First-principles data

| crystal | functional | cell volume per atom [Å³ per atom] |
|---|---|---|
| CdI2-type HfSe2 | r2SCAN+rVV10 | 25.2 |